Compound, Symmetry, Theory, Mean atomic volume [Å³ per atom]
Rb3AcSc2Te6, No. 12, r2SCAN+rVV10, 36.8
V4MoSe10, R3m, r2SCAN+rVV10, 20.5
La3Co2Ge4, No. 12, DFT (r2SCAN), 22.4
Sm2B4O9, P-1, DFT (r2SCAN), 9.6
Sr2Pd2Sb, No. 15, r2SCAN+rVV10, 24.7
LaCrB4, No. 55, DFT (r2SCAN), 11.0
Y2MnNpO8, No. 12, DFT (r2SCAN), 13.9
LaYZn2Ga2, No. 164, DFT (r2SCAN), 21.7